At the HSE12 level, the (001) surface of Ag2SO3 in P21/c (4.7 Å film) shows an IP of 6.8 eV.
At the HSEsol level, the (11-20) CsZnInCl6 surface in P312, #149 (9.7-Å-thick slab) shows an IP of 8.3 eV.
According to SOGGA, a chlorine atom occupying a fluorine lattice site (2-fold site) in a sheet of PtOF2 (1 in every 16 substituted) (remark: doubtful) has an IP of 8.0 eV.
According to r²SCAN, a (100) film of InAl2P2As (about 8 Å thick (on the ordered crystal's own axes), with Sb for the outermost As) has an IP of 5.1 eV.
At the WC level, the (010) Sr2HfBiO6 surface in P21/c, #14 (11.9-Å-thick slab) shows an IP of 5.1 eV.
At the r²SCAN level, the (010) surface of KHO in P21/c (9.8 Å film) shows an IP of 4.3 eV.
At the r2SCAN+D3(BJ) level, a nanosheet of Pt3TeSe5 in R3, #146 (2L) (remark: doubtful) shows an IP of 5.3 eV.
According to PBEsol, the (110) surface of Rb2TeO2F4 in C2/m (10.4 Å film) has an IP of 5.8 eV.
According to HISS+SOC, a sheet of Bi5SbS3Te6 in Cm (2 layers) (remark: doubtful) has an IP of 5.1 eV.
At the WC level, the (010) In3Al2As4Sb surface in Imm2, #44 (8.5-Å-thick slab) shows an IP of 4.7 eV.
At the HISS level, the (010) Bi2AsS2 surface in C2/m, #12 (6.1-Å-thick slab) shows an IP of 5.6 eV.
According to r²SCAN, the (11-20) InBiTe2 surface in R-3m, #166 (9.0-Å-thick slab) has an IP of 4.2 eV.
According to r2SCAN+D3(BJ), the (110) AuBiO2 surface in P21/m, #11 (9.2-Å-thick slab) has an IP of 5.9 eV.
According to HISS+SOC, a (010)-oriented slab of Sr2ScSbO6 (t ≈ 11 Å, outermost O atoms replaced with Se) has an IP of 6.8 eV.
At the PBEsol level, the (11-20) surface of RbHgTlCl6 in P312 (3.4 Å film) shows an IP of 7.2 eV.
According to HSE03, the (100) SrCu2SiS4 surface in I-42m, #121 (6.1-Å-thick slab) has an IP of 5.6 eV.